Computed values

* Y₂GeAs (space group Cmcm): r²SCAN E_f -1.38 eV atom⁻¹
* K₂AsH(111) slab (space group Cmcm): r²SCAN ionisation energy 2.76 eV